With DFT (PBE), we obtain for LiNbO3-type lithium tantalate(11-20) surface (7.8 Å thick film) an average nearest-neighbor distance of 1.906 angstrom, a z_max − z_min of the slab's atomic positions of 7.929 angstrom and a shortest interatomic distance of 1.796 angstrom. With DFT (PBE), we obtain for the (010) surface of SnGeSTe (Cm) (6.3 Å film) an average nearest-neighbor distance of 2.600 angstrom, a z_max − z_min of the slab's atomic positions of 4.301 angstrom and a shortest interatomic distance of 2.207 angstrom. Calculations on zirconium disulfide(010) surface (P2_1/c, No. 14) (6.3 Å thick film) with DFT (PBEsol) yield an average nearest-neighbor distance of 2.417 angstrom, a z_max − z_min of the slab's atomic positions of 5.005 angstrom and a shortest interatomic distance of 2.347 angstrom. Calculations on GeSi2C2Sn(010) surface (Cm, No. 8) (3.4 Å thick film) with DFT (r2SCAN) yield an average nearest-neighbor distance of 1.922 angstrom, a z_max − z_min of the slab's atomic positions of 3.676 angstrom and a shortest interatomic distance of 1.761 angstrom. With DFT (PBE), we obtain for hcp iridium(10-10) surface (11.9 Å thick film) an average nearest-neighbor distance of 2.687 angstrom, a z_max − z_min of the slab's atomic positions of 10.02 angstrom and a shortest interatomic distance of 2.658 angstrom. Calculations on Sc2AlN3(001) surface (Immm, No. 71) (4.6 Å thick film) with DFT (PBE) yield an average nearest-neighbor distance of 2.097 angstrom, a z_max − z_min of the slab's atomic positions of 2.910 angstrom and a shortest interatomic distance of 2.073 angstrom. Calculations on cristobalite-type germanium dioxide(100) surface (P4_12_12, No. 92) (10.0 Å thick film) with DFT (PBEsol) yield an average nearest-neighbor distance of 1.754 angstrom, a z_max − z_min of the slab's atomic positions of 7.199 angstrom and a shortest interatomic distance of 1.738 angstrom. With DFT (PBEsol), we obtain for Ta2NbC3(100) surface (C2/m, No. 12) (20.0 Å thick film) an average nearest-neighbor distance of 2.176 angstrom, a z_max − z_min of the slab's atomic positions of 17.86 angstrom and a shortest interatomic distance of 2.070 angstrom. With DFT (PBE), we obtain for AuCd-type MoIr(100) surface (13.4 Å thick film) an average nearest-neighbor distance of 2.655 angstrom, a z_max − z_min of the slab's atomic positions of 11.05 angstrom and a shortest interatomic distance of 2.628 angstrom. With DFT (PBEsol), we obtain for the (010) surface of FeNiGe2 (Pmn21) (10.9 Å film) (remark: doubtful) an average nearest-neighbor distance of 2.336 angstrom, a z_max − z_min of the slab's atomic positions of 10.22 angstrom and a shortest interatomic distance of 2.306 angstrom. Calculations on lithium metasilicate(110) surface (Cmc2_1, No. 36) (4.6 Å thick film) with DFT (r2SCAN) yield an average nearest-neighbor distance of 1.667 angstrom, a z_max − z_min of the slab's atomic positions of 3.385 angstrom and a shortest interatomic distance of 1.563 angstrom. With DFT (PBEsol), we obtain for the (10-11) surface of trigonal Te (P3221) (5.3 Å film) an average nearest-neighbor distance of 2.775 angstrom, a z_max − z_min of the slab's atomic positions of 3.704 angstrom and a shortest interatomic distance of 2.706 angstrom. With DFT (PBEsol), we obtain for Al3Sn(100) surface (I4/mmm, No. 139) (6.4 Å thick film) an average nearest-neighbor distance of 2.953 angstrom, a z_max − z_min of the slab's atomic positions of 4.622 angstrom and a shortest interatomic distance of 2.905 angstrom. With DFT (PBE), we obtain for magnesium metavanadate(010) surface (C2/m, No. 12) (3.5 Å thick film) an average nearest-neighbor distance of 1.732 angstrom, a z_max − z_min of the slab's atomic positions of 2.371 angstrom and a shortest interatomic distance of 1.667 angstrom. With DFT (PBEsol), we obtain for the (100) surface of GeSiO4 (Pmn21) (8.3 Å film) an average nearest-neighbor distance of 1.753 angstrom, a z_max − z_min of the slab's atomic positions of 7.545 angstrom and a shortest interatomic distance of 1.659 angstrom. With DFT (PBE), we obtain for ScInO3(0001) surface (R-3, No. 148) (4.8 Å thick film) an average nearest-neighbor distance of 2.030 angstrom, a z_max − z_min of the slab's atomic positions of 3.190 angstrom and a shortest interatomic distance of 2.011 angstrom. Calculations on a slab model of the (110) surface of CoTi (≈8 Å thick, Ti → Ga substitution at the outermost Ti sites) with DFT (PBE) yield an average nearest-neighbor distance of 2.474 angstrom, a vertical height h between the lowest and highest atoms of 6.222 angstrom and a nearest-neighbor distance between a substituted site and the rest of the film of 2.576 angstrom. With rev-vdW-DF2, we obtain for a two-dimensional structure of rhombohedral boron nitride (1L) an average nearest-neighbor distance of 1.450 angstrom, a vertical height h between the lowest and highest atoms of 0.000 angstrom and an a of 2.511 angstrom. With DFT (PBE), we obtain for the (001) surface of Pd (Fm-3m) (9.8 Å film) an average nearest-neighbor distance of 2.774 angstrom, a z_max − z_min of the slab's atomic positions of 7.817 angstrom and a shortest interatomic distance of 2.772 angstrom. With PBE+D3(BJ), we obtain for a sheet of Ga2TeSe (R3m) (2 layers) an average nearest-neighbor distance of 2.512 angstrom, a vertical height h between the lowest and highest atoms of 12.96 angstrom and an avg. interlayer spacing of 8.072 angstrom. With DFT (PBE), we obtain for the (10-10) surface of wurtzite CdS (P63mc) (10.9 Å film) an average nearest-neighbor distance of 2.501 angstrom, a z_max − z_min of the slab's atomic positions of 8.878 angstrom and a shortest interatomic distance of 2.430 angstrom. Calculations on CaAg(001) surface (Cmcm, No. 63) (4.6 Å thick film) with DFT (r2SCAN) yield an average nearest-neighbor distance of 2.915 angstrom, a z_max − z_min of the slab's atomic positions of 2.291 angstrom and a shortest interatomic distance of 2.779 angstrom. With DFT (r2SCAN), we obtain for HfNbC2(11-20) surface (P-6m2, No. 187) (8.0 Å thick film) an average nearest-neighbor distance of 2.168 angstrom, a z_max − z_min of the slab's atomic positions of 6.402 angstrom and a shortest interatomic distance of 2.071 angstrom. Calculations on AgAsO2(001) surface (C2, No. 5) (6.3 Å thick film) with DFT (PBEsol) yield an average nearest-neighbor distance of 1.898 angstrom, a z_max − z_min of the slab's atomic positions of 3.915 angstrom and a shortest interatomic distance of 1.713 angstrom.